When an O atom (neighbours Ga at 1.78 Å (which has 4 O), In at 2.06 Å (5 O); 2.62 Å from the defect) at interstitial H (charge -1; as H on metal; nearest metals In at 1.8 Å, In at 1.9 Å, Ga at 2.7 Å, Ga at 3.2 Å and In at 3.4 Å) in amorphous In-Ga-Zn oxide (In:Ga:Zn = 2:2:1) is calculated with HSE06 ΔSCF on r2SCAN geometries (remark: not checked against measurements; a learned potential made the glass; usually not the lowest form at this charge; without the cell's charged background, about 0.2 eV higher per unit of positive charge), the ΔE$_B$(O 1s) with respect to the pristine-film O average is -0.84 eV.
When an O atom (in C5H7O2; bonded to C, and to 2 Hf of the surface) of reacted acetylacetone (enol) (split into C5H7O2 (on Hf) and H (on N)) on aminated monoclinic HfO2(001), with 3.8 bridging NH2 and 3.8 bridging OH per nm² (coverage 0.95 per nm²) is calculated with r2SCAN ΔSCF on r2SCAN+rVV10 geometries (remark: not checked against measurements; the surface is metastable, as it has a lower form; other products may be lower), the chemical shift ΔE$_b$ of the O 1s photoelectron line against C-bonded O in acetylacetone vapour is -0.57 eV, the initial-state part of the O 1s shift (relative to O bonded to C in gaseous Hacac) is 0.81 eV and the final-state (screening) part of the O 1s shift (relative to O bonded to C in gaseous Hacac) is -1.38 eV.
When an O atom (neighbours In at 2.07 Å (which has 4 O), In at 2.16 Å (5 O), In at 2.18 Å (6 O); 3.63 Å from the defect) at an O vacancy holding two H (charge 0; as two H on metals; the missing O was bonded to 2 Ga and 2 Zn; nearest metals Ga at 1.8 Å, Zn at 2.1 Å, Ga at 2.7 Å, Zn at 2.7 Å and Zn at 3.6 Å) in a-InGaZnO$_4$ at a low density of 5.24 g/cm³ is calculated with LAK ΔSCF on r2SCAN geometries (remark: not checked against measurements; a learned potential made the glass; includes a lasting rearrangement of the glass), the ΔE$_B$(O 1s) with respect to the pristine-film O average is -0.90 eV.
We ran HSE06 ΔSCF on an O atom (bonded to 3 Hf at 2.06 to 2.16 Å; 3.5 Å from the defect's centre; 3.1 Å into the monoclinic HfO2 from the interface) at an O vacancy with added 2 H (charge +2; 0.9 Å into the monoclinic HfO2 from the interface) in a stack of (001)-oriented monoclinic HfO$_2$ on amorphous SiO$_2$ (remark: atoms' shifts narrowly missed their lab check; one small model of the interface) and found that its O 1s binding energy shift with respect to the average peak position within the monoclinic HfO$_2$ without the defect is 0.70 eV.